compound, symmetry, case, functional, remark, result
rutile O2Ti, "P4_2/mnm, tetragonal", "vacant O site next to substitutional Al on the Ti site, charge +2, spin 1/2, about C1 symmetry, nucleus: Ti with 6 O at 1.80 to 2.20 Å, 2.2 Å from the atom with the most spin", HSE06, -, "isotropic HFCC of titanium-47 2.38 MHz; titanium-47 axial hyperfine parameter b, defined by A∥ = a + 2b 0.17 MHz; ⁴⁷Ti QCC 21.0 MHz; η_EFG 0.87; N↑ − N↓ in the atom's Voronoi cell -0.012 electrons; atomic s spin population ρs (PAW sphere) -0.001 electrons"
monoclinic HfO2, "P2_1/c, monoclinic", "Ti in an interstitial position, charge +3, spin 1/2, about C1 symmetry, nucleus: Ti with 6 O at 1.89 to 2.67 Å and 2 Hf at 2.57 to 2.69 Å, part of the defect and with the most spin", HSE06, "transition-metal guests' couplings missed their lab check; much of the isotropic part may be the PAW potential's error; the orbital term is left out, and may be large", isotropic HFCC of titanium-47 18.0 MHz
tetragonal O3SrTi, "I4/mcm, tetragonal", "vacant Sr site, charge -1, spin 1/2, about C1 symmetry, nucleus: Ti with 6 O at 1.85 to 2.08 Å, 2.08 Å from the atom with the most spin, mean of 2 alike", PBEsol on HSE06 geometries, this charge is never the stable one; some of the distortion may be the host's own, "isotropic HFCC of titanium-47 2.05 MHz; titanium-47 axial hyperfine parameter b, defined by A∥ = a + 2b -0.10 MHz; ⁴⁷Ti QCC 7.60 MHz; N↑ − N↓ in the atom's Voronoi cell -0.020 electrons"
β-N4Si3, -, "vacant N site next to substitutional Ti on the Si site, charge -3, spin 1, on the N site with 3 Si at a mean 1.74 Å, about Cs symmetry, nucleus: Ti with 3 N at 2.02 to 2.11 Å and 2 Si at 2.48 Å, part of the defect and with the most spin", DD-PBE0 on HSE06 geometries, "transition-metal guests' couplings missed their lab check; the ground state is unsure; much of the isotropic part may be the PAW potential's error; the orbital term is left out, and may be large", isotropic HFCC of titanium-47 14.8 MHz
ordered Hf0.5Zr0.5O2, "Pc, monoclinic", "substitutional Ti on the Hf site, polar orthorhombic phase, Hf and Zr in alternate (001) planes, charge +2, spin 1, about C1 symmetry, nucleus: Ti with 7 O at 1.90 to 2.21 Å, part of the defect, 2.21 Å from the atom with the most spin", HSE06, "transition-metal guests' couplings missed their lab check; a lower, rearranged state exists; much of the isotropic part may be the PAW potential's error; the orbital term is left out, and may be large", isotropic HFCC of titanium-47 3.49 MHz
4H-SiC, P63mc, "interstitial Ti, 4H polytype, charge +2, spin 1, about C3v symmetry, nucleus: Ti with 6 C at 2.09 to 2.34 Å and 6 Si at 2.22 to 2.53 Å, part of the defect and with the most spin", HSE06, "transition-metal guests' couplings missed their lab check; much of the isotropic part may be the PAW potential's error; the orbital term is left out, and may be large", isotropic HFCC of titanium-47 20.9 MHz
alpha-GaN, -, "substitutional Ti on the Ga site, charge 0, spin 1/2, about Cs symmetry, nucleus: Ti with 4 N at 1.99 to 2.04 Å, part of the defect and with the most spin", r²SCAN on HSE06 geometries, "transition-metal guests' couplings missed their lab check; much of the isotropic part may be the PAW potential's error; the orbital term is left out, and may be large; in a test radical the isotropic part was over 25% off the all-electron value", isotropic HFCC of titanium-47 19.9 MHz
C, Fd-3m, "Ti on C's site, charge -1, spin 1/2, about D2d symmetry, nucleus: Ti with 12 C at 1.85 to 2.58 Å, part of the defect and with the most spin", PBEsol on HSE06 geometries, "transition-metal guests' couplings missed their lab check; much of the isotropic part may be the PAW potential's error; the orbital term is left out, and may be large", isotropic HFCC of titanium-47 13.4 MHz